Computed values

Formula & Space group & Case & Method & Remark & Result \\
\hline
a-InGaO (In:Ga = 1:2) & - & Ga atom (bonded to 6 O at 1.91 to 2.15 Å), defect-free, quenched sample 7 & LAK on r2SCAN geometries & such values missed their lab check; a learned potential made the glass & ⁷¹Ga NMR quadrupolar coupling parameter C_Q 19.6 MHz \\
NbSi2 & P6222 & interstitial Ag & PBEsol on r2SCAN geometries & not checked against measurements & solution energy of Ag relative to bulk Ag 4.84 eV \\
phosphorus interstitial in amorphous Ir45Ta55 & - & relaxed from the largest voids, mean over sites & r²SCAN & not checked against measurements; a learned potential made the glass & solution energy referenced to bulk P -1.21 eV; insertion energy at the transition state of the easiest hop, with respect to bulk P -0.19 eV \\
surface-fluorinated bixbyite In2O3(111) (F coverage: 3.4 atoms/nm²) & - & reaction In* + en(g) → In(en)* (en = ethylenediamine) at a top In atom (originally bonded to 3 O and 3 F), 1.78 nm² cell & RPBE//r2SCAN+rVV10 & not checked against measurements & reaction energy of the ligand's uptake -0.16 eV \\
cubic Y2O3 & - & nitrogen–hydrogen complex (N_O–H_i), charge -1, spin 1/2, about C1 symmetry, nucleus: Y with 6 O at 2.27 to 2.35 Å, 3.76 Å from the atom with the most spin & PBEsol on HSE06 geometries & this charge is never the stable one & local spin population from Voronoi analysis 0.131 electrons \\
polar Pca2₁ phase of ZrO2 with 6.25 cat.% Ca and 6.25 cat.% W & - & stress-free, one quasi-random Zr28Ca2W2O64 cell, uniform polarization reversal with oxygen crossing the cation planes, through Pbcm & HSE06 on r2SCAN+rVV10 geometries & - & calculated E_gap (at the transition state) 3.94 eV \\
zinc blende ZnO with La on 4.17% of the cation sites and compensating vacancies on 2.08% of the cation sites & - & stress-free, one quasi-random Zn45La2O48 cell & r2SCAN+rVV10 & - & mean net Bader charge of Zn 1.28 e; mean net Bader charge of La 2.10 e; mean net Bader charge of O -1.28 e \\
gas-phase ligand exchange MoH2Cp2 + Al(N(CH3)2)3 → MoH(N(CH3)2)Cp2 + AlH(N(CH3)2)2 & - & - & PW6B95-D3(BJ)//ωB97X-D3(BJ) & not checked against measurements & ΔH of reaction at 298 K 115.4 kJ mol⁻¹ \\
α-cristobalite SiO2(101) surface with 4.9 single silanol groups per nm² & - & band of the antisymmetric Hf-N stretch of N bonded to two C and Hf (mixed with the rock of CH3 bonded to N; bend of OH bonded to Hf and Si; one mode per cell) at the reacting site after the step B-O-H* + Hf(NMe2)4 → B-O-Hf(NMe2)3* + HNMe2 (earlier: BCl3 binds at O-H and loses Cl as HCl, then H2O replaces the grafted group's Cl with OH, releasing HCl (twice)), 1.6 nm² cell & rev-vdW-DF2 & not checked against measurements; the product may have lower forms & IIR per cell (E ⊥ surface) 9.8 km/mol \\
amorphous phase of In-Ga-Zn-O with 3:1:2 cation stoichiometry & - & O atom (bonded to 2 In and 2 Zn; 2.68 Å from the defect) at an O vacancy with one H 3.3 Å away (charge -1; as H on metal; the missing O was bonded to 3 In and 1 Zn; the metals nearest to the vacant site are In at 1.7 Å, In at 2.1 Å, In at 2.5 Å, In at 2.7 Å and Zn at 3.7 Å) & r²SCAN & not checked against measurements; a learned potential made the glass; it may ionize in a larger cell; metals trap two of the electrons, and in HSE06 such forms are almost never as stable as charge +1; without the cell's charged background, about 0.2 eV higher per unit of positive charge; with the core hole its sign may differ & initial-state ΔBE(O 1s) vs. the O mean in the defect-free film 0.26 eV; initial-state ΔBE(O 1s) vs. the same atom without the defect 0.20 eV \\
monoclinic HfO2 & P21/c & hydrogen–oxygen complex (H_i–O_i), net spin 1 μB at charge -2 and 0 μB at charge -3, in a metastable form at charge -3 & r²SCAN & one charge is never the lowest (negative U); the pair isn't bound at some charges; one vibration describes it poorly; such values missed their lab check & Huang–Rhys factor in charge state -2, starting from the geometry of charge state -3 40; energy of the effective phonon mode at charge -2, 1D configuration coordinate for the -2/-3 transition 55 meV; energy of the effective phonon mode at charge -3, 1D configuration coordinate for the -2/-3 transition 36 meV \\
HfZrO4 & Pc & Ti on Hf's site, net spin 2 μB at charge +2 and 1 μB at charge +1 & r²SCAN & the same atoms are lower as another defect; one charge would lose its carrier to a band; such values missed their lab check & energy of the effective phonon mode at charge +2, 1D configuration coordinate for the +2/+1 transition 27 meV; E(q = +1, Req of q = +2) − E(q = +1, Req of q = +1) 0.98 eV; Huang–Rhys factor in charge state +1, starting from the geometry of charge state +2 24; energy of the effective phonon mode at charge +1, 1D configuration coordinate for the +2/+1 transition 34 meV; PL band width W(0 K) for electron capture by the +2 state 0.49 eV \\
wurtzite GaN & P63mc & Ca on Ga's site next to Mn on Ga's site, charge +1, spin 1, about Cs symmetry, nucleus: Mn with 4 N at 1.73 to 1.83 Å, part of the defect and with the most spin & HSE & - & local spin population from Voronoi analysis 2.151 electrons; s contribution to the site's PAW-sphere spin magnetisation 0.015 electrons; p-orbital spin population in the atom's PAW sphere -0.005 electrons; d-orbital spin population in the atom's PAW sphere 2.114 electrons \\
4H-SiC & P63mc & tantalum replacing silicon (TaSi), 4H polytype, charge 0, spin 1/2, on the quasi-cubic site of Si, about C1 symmetry, nucleus: Si with 4 C at 1.86 to 1.91 Å, 3.04 Å from the atom with the most spin & HSE & not fully relaxed; the isotropic part lacks core polarization & smallest-magnitude principal value of the ²⁹Si hyperfine tensor -73.0 MHz; ²⁹Si A-tensor principal component of second-largest magnitude -73.7 MHz; ²⁹Si HF tensor principal value Aii (largest in magnitude) -79.0 MHz \\
Mg substituting for Cu at the coincidence interface of Al-terminated θ-CuAl2(001) with TiN(001) & - & one solute atom per 0.72 nm², matched at 1:4 surface cells, rotated by 0°, TiN strained by 0.3% and 0.3% & RPBE & not checked against measurements; an idealized interface, with no sites tried inside the TiN & E_seg,min (from a substitutional site in bulk CuAl2, negative if bound) 0.12 eV \\
sapphire (Al2O3) & - & chlorine–lanthanum complex (ClO–LaAl), charge 0, spin 1/2, about C1 symmetry, nucleus: O with 3 Al at 1.82 to 1.86 Å and 1 La at 2.17 Å, 2.17 Å from the atom with the most spin & PBEsol on HSE06 geometries & this charge is never the stable one & ¹⁷O isotropic hyperfine coupling constant -64.8 MHz; anisotropic ¹⁷O hyperfine coupling constant b (A∥ = a + 2b) -3.26 MHz; nuclear quadrupole coupling constant of ¹⁷O 3.53 MHz; local spin population from Voronoi analysis 0.044 electrons \\
reaction TaI5* → TaI4* + I* on Al-terminated Al3Ta(110) precovered with 5.7 I per nm² & - & 1.4 nm² cell & rev-vdW-DF2 & this method missed its lab check on clean surfaces' barriers; the layer rearranges into a higher form than its reference, and a lower one may exist; no saddle was found on the path; it binds differently on the clean surface & shift in the gas-referenced energy maximum of the proposed path relative to the clean surface 2.46 eV \\
buckled-dimer Si0.5Ge0.5(100)p(2×2) surface without adsorbates & - & O atom (bonded to H and O) of intact adsorbed H2O2, coverage 0.82 per nm² & PBEsol ΔSCF on r2SCAN+rVV10 geometries & not checked against measurements; one random arrangement of the alloy; at best metastable, as a reacted form is lower; less sure, as electrons probably drifted into a level that the hole pulls down & chemical shift ΔEb of the O 1s photoelectron line, referred to O attached to H and a second O in gas-phase H2O2 -3.93 eV \\
a-InGaO (In:Ga = 1:5) & - & O atom (bonded to 1 In and 2 Ga; 2.95 Å from the defect) at an O vacancy (charge +2; the missing O was bonded to 4 Ga; nearest metals Ga at 2.1 Å, Ga at 2.3 Å, Ga at 2.4 Å, Ga at 2.7 Å and Ga at 3.1 Å) & HSE06 on r2SCAN geometries & such values missed their lab check; a learned potential made the glass; includes a lasting rearrangement of the glass & ¹⁷O NMR quadrupolar coupling parameter C_Q 7.02 MHz \\
adsorbed acetylacetonato complex Zn(C2H5)(acac) on Pt(111) & - & acac: acetylacetonate & optB88-vdW//rev-vdW-DF2 & the same calculation in rev-vdW-DF2 missed its lab check on binding energies; a bond is so stretched that an adsorbate may be little more than its pieces; a pose with a barely broken bond is lower; some starts fell apart, so it may be short-lived & harmonic Gibbs free energy of adsorption at 10 Pa and 200 °C -0.91 eV; harmonic Gibbs free energy of adsorption at 10 Pa and 300 °C -0.58 eV; harmonic Gibbs free energy of adsorption at 10 Pa and 400 °C -0.26 eV \\
anatase-structured TiO2–HfO2 ordered as a (100) superlattice & - & 3 and 1 cation planes in turn, stress-free, space group P21/m & DFT-LDA & not checked against measurements & calculated E_gap 2.16 eV \\
elementary step Ni(cyclo[CCHCHCHCH])(NO)* → Ni(NO)* + cyclo[CCHCHCHCH]* over NiAl(100) with Al termination & - & - & optB88-vdW//rev-vdW-DF2 & this method puts whole depositions too far uphill; an adsorbate's ring lies on the surface, and has nearly left its metal & ΔrE for separately adsorbed species 0.26 eV \\
Zn diffusion along the Σ11 (113)[1-10] symmetric tilt grain boundary in fcc Ir & - & - & RPBE & the same calculation in r2SCAN missed its lab check & Q ∥ [1-10] (incl. any defect formation) 2.49 eV; Q ∥ [33-2] (incl. any defect formation) 3.45 eV; activation energy in the easiest direction minus the bulk value -1.38 eV; activation energy in the easiest direction minus the bulk value, plus the segregation energy -1.61 eV \\
a-GaZnO (Ga:Zn = 1:1) & - & Zn atom (bonded to 4 O; 2.61 Å from the defect) at interstitial H (charge +1; as a hydroxyl; nearest metals Ga at 2.4 Å, Zn at 2.6 Å, Zn at 2.6 Å, Ga at 2.6 Å and Zn at 2.7 Å) & LAK on r2SCAN geometries & such values missed their lab check; a learned potential made the glass; the sign means little, as η is near 1 & C_Q (e²qQ/h) of ⁶⁷Zn -18.7 MHz \\
transfer of H from Ta(N(CH3)2)4(NH3)* to the surface, giving Ta(N(CH3)2)4(NH2)* and H*, on N-terminated ε-TaN(10-11) & - & - & RPBE//rev-vdW-DF2 & this method puts whole depositions too far uphill & ΔrE for separately adsorbed species -1.49 eV \\
V_O in a-In-Ga-Zn-O (In:Ga:Zn = 3:2:1) & - & mean over sites & HISS + transition-state theory with r2SCAN prefactors & a learned potential made the glass; not checked against measurements; leaves out hops that are too fast for the theory, which lowers the mean & log10 of the vacancy hop rate (s⁻¹), lowest-barrier hop, charge state +2, 100 °C 3.3 \\
Ni2Si & Pnma & V migration by the vacancy mechanism, on Ni's site, paired with a vacancy of Ni, axes b < a < c & optB86b-vdW on r2SCAN geometries & the same calculation in r2SCAN missed its lab check & activation energy of diffusion at a fixed vacancy concentration 1.46 eV \\
hafnon (HfSiO4) & - & nitrogen replacing oxygen (NO), net spin 1 μB at charge +2 and 0 μB at charge +1, in a metastable form at charge +1 & HISS & one charge is never the lowest (negative U); the same atoms are lower as another defect; this method missed its lab check & (+2/+1) charge transition level above the VBM 2.09 eV; (+2/+1) charge transition level below the CBM 6.12 eV \\
TiB2 & P6/mmm & dissolved Ta, rich limits set by the pure elements or spontaneous vacancies, ignoring other compounds & optB86b-vdW on r2SCAN geometries & the same calculation in r2SCAN missed its lab check; may not be converged with the cell's size; this route is in doubt & equilibrium activation energy for diffusion by the Ti vacancy mechanism, relative to its most stable site (Ti-rich limit) 12.48 eV; B-rich equilibrium activation enthalpy of diffusion via V_Ti, with its most stable site as the zero of energy 9.19 eV \\
tetragonal rutile SnO2 & - & mercury replacing tin (HgSn), charge 0, spin 1, about D2h symmetry, nucleus: Sn with 6 O at 2.06 to 2.07 Å, 5.73 Å from the atom with the most spin, mean of 8 alike & PBEsol on HSE06 geometries & the isotropic part lacks core polarization & a_iso(¹¹⁹Sn) 3.73 MHz; ¹¹⁹Sn dipolar hyperfine coupling T (A∥ = a_iso + 2T) -0.19 MHz \\
a-InZnO (In:Zn = 1:2) & - & O atom (bonded to 1 In and 3 Zn; 1.79 Å from the defect) at an O vacancy (charge +2; the missing O was bonded to 1 In and 3 Zn; nearest metals Zn at 1.6 Å, Zn at 2.2 Å, Zn at 2.2 Å, In at 3.2 Å and In at 3.3 Å) & HSE06 on r2SCAN geometries & such values missed their lab check; a learned potential made the glass; includes a lasting rearrangement of the glass & ¹⁷O NMR quadrupolar coupling parameter C_Q -2.95 MHz \\
Mo & Im-3m & ordered alloy formed by replacing 1 out of every 16 Mo atoms with Ru, neutral Mo15Ru cell of symmetry Pm-3m, in tension along [100], other stresses relaxed & GGA-PBEsol & - & true stress in tension at 12.5% strain 25.9 GPa; true stress in tension at 15% strain 22.5 GPa \\